Calculated properties

formula  space group  case  functional  remark  result
intermetallic Fe2CoNi  Cm  neutral Vac_Fe (next to 9 Fe and 3 Ni), supercell of 36 atoms  DFT (PBEsol)  -  D(E) averaged from about 0.4 eV below to about 0.4 eV above E_F 1.318 states/eV per atom; spin polarisation in the vicinity of the Fermi level -32.55 %; net spin magnetic moment per cell 61.46 Bohr magnetons; largest on-site spin moment 2.550 Bohr magnetons
intermetallic Ba6Pt2Au  P-31m  -  r2SCAN+SOC  -  D(E) averaged from about 0.4 eV below to about 0.4 eV above E_F 0.671 states/eV per atom
intermetallic ScNb2Al  P4/mmm  Mg_Sc, substituted fraction x = 1/8  DFT (r2SCAN)  -  D(E) averaged from about 0.4 eV below to about 0.4 eV above E_F 0.791 states/eV per atom
La3TiAl2O9  Cmmm  -  BEEF-vdW  -  D(E) averaged from about 0.4 eV below to about 0.4 eV above E_F 0.449 states/eV per atom; spin polarisation in the vicinity of the Fermi level 21.15 %; largest on-site spin moment 0.658 Bohr magnetons
intermetallic NbPd2  Immm  -  HSE12s  -  D(E) averaged from about 0.4 eV below to about 0.4 eV above E_F 0.504 states/eV per atom
tantalum palladium telluride (TaPd6Te)  P4/mmm  neutral Vac_Te, supercell of 32 atoms  DFT (PBEsol)  -  D(E) averaged from about 0.4 eV below to about 0.4 eV above E_F 0.485 states/eV per atom
CsCl-type RuSi  Pm-3m  Cu substituting for Si, 1 in 16  hybrid DFT (HSE06)  -  D(E) averaged from about 0.4 eV below to about 0.4 eV above E_F 0.159 states/eV per atom
Sc2AsSe  P4/mmm  neutral Se_Sc (next to 4 As and 2 Se), supercell of 32 atoms  BEEF-vdW  -  D(E) averaged from about 0.4 eV below to about 0.4 eV above E_F 0.484 states/eV per atom
intermetallic CrPt3  I4/mmm  Co_Pt (site 1 of 2), substituted fraction x = 1/24  hybrid DFT (HSE06)  -  D(E) averaged from about 0.4 eV below to about 0.4 eV above E_F 0.670 states/eV per atom; spin polarisation in the vicinity of the Fermi level 2.65 %; net spin magnetic moment per cell 2.826 Bohr magnetons; largest on-site spin moment 3.456 Bohr magnetons
manganese zinc oxide (Mn2ZnO6)  P-31m  neutral Vac_O, supercell of 27 atoms  DFT (r2SCAN)  -  D(E) averaged from about 0.4 eV below to about 0.4 eV above E_F 0.348 states/eV per atom; spin polarisation in the vicinity of the Fermi level 98.02 %; net spin magnetic moment per cell 14 Bohr magnetons; largest on-site spin moment 2.440 Bohr magnetons
chromium nitride (Cr3N2)  C2/m  P_N (site 2 of 3), substituted fraction x = 1/18  DFT (r2SCAN)  doubtful: the cells may be in different spin or electronic states, so their differences needn't come from the stated change  D(E) averaged from about 0.4 eV below to about 0.4 eV above E_F 0.464 states/eV per atom
intermetallic Ta2NbRu  Fm-3m  -  DFT (r2SCAN)  -  D(E) averaged from about 0.4 eV below to about 0.4 eV above E_F 0.637 states/eV per atom
titanium aluminum carbide (Ti3AlC)  C2/m  Au_Al, substituted fraction x = 1/7  DFT (PBEsol)  -  D(E) averaged from about 0.4 eV below to about 0.4 eV above E_F 0.655 states/eV per atom
intermetallic HfNi7Mn8  I4/mmm  near pair  DFT (PBEsol)  -  D(E) averaged from about 0.4 eV below to about 0.4 eV above E_F 0.867 states/eV per atom; spin polarisation in the vicinity of the Fermi level -37.62 %; net spin magnetic moment per cell 61.39 Bohr magnetons; largest on-site spin moment 3.347 Bohr magnetons; energy change ΔE on forming the pair from isolated defects -0.015 eV
La5AuSn2  Pbam  Ge substituting for Sn, 1 in 8  r2SCAN+SOC  -  D(E) averaged from about 0.4 eV below to about 0.4 eV above E_F 0.873 states/eV per atom
ZrSeTe  Cm  Sb_Te (site 1 of 4), substituted fraction x = 1/12  r2SCAN+D3(BJ)-ATM  -  D(E) averaged from about 0.4 eV below to about 0.4 eV above E_F 0.203 states/eV per atom
Ge4Si9C  Cm  -  DFT (PBEsol)  -  D(E) averaged from about 0.4 eV below to about 0.4 eV above E_F 0.078 states/eV per atom; G_Hill 61.67 GPa; polycrystalline Young's modulus (Hill) 151.2 GPa; Poisson's ratio (Hill) 0.226; empirically estimated Vickers hardness 9.312 GPa; longitudinal sound velocity v_l (polycrystalline) 7.071 km/s
Nb13Rh3  Amm2  Ag substituting for Rh (next to 12 Nb and 2 Rh), 1 in 6  hybrid DFT (HSE06)  -  D(E) averaged from about 0.4 eV below to about 0.4 eV above E_F 0.655 states/eV per atom
TiMo3S5Se3  Cm  -  GFN1-xTB (tight binding)  doubtful: it relaxed to a cell whose proportions differ from the given one's by over 8%  D(E) averaged from about 0.4 eV below to about 0.4 eV above E_F 0.448 states/eV per atom
Cu4In3Sn3BiSb  Pm  -  HSEsol  -  D(E) averaged from about 0.4 eV below to about 0.4 eV above E_F 0.315 states/eV per atom
tungsten chromium oxide (WCrO4)  Cmmm  -  DFT (r2SCAN)  not the ground state  D(E) averaged from about 0.4 eV below to about 0.4 eV above E_F 0.199 states/eV per atom; spin polarisation in the vicinity of the Fermi level 21.09 %; largest on-site spin moment 2.573 Bohr magnetons
rock-salt InP  Fm-3m  Fe substituting for In, 25% Fe  WC  -  D(E) averaged from about 0.4 eV below to about 0.4 eV above E_F 0.691 states/eV per atom; spin polarisation in the vicinity of the Fermi level -31.66 %; net spin magnetic moment per cell 2.706 Bohr magnetons; largest on-site spin moment 2.445 Bohr magnetons
intermetallic BaPd4Bi2  P42/mnm  Cd_Bi, substituted fraction x = 1/8  HSE12s  -  D(E) averaged from about 0.4 eV below to about 0.4 eV above E_F 0.425 states/eV per atom
scandium iridium rhodium boride (Sc2Ir3Rh3B4)  P2/m  -  DFT (r2SCAN)  -  D(E) averaged from about 0.4 eV below to about 0.4 eV above E_F 0.365 states/eV per atom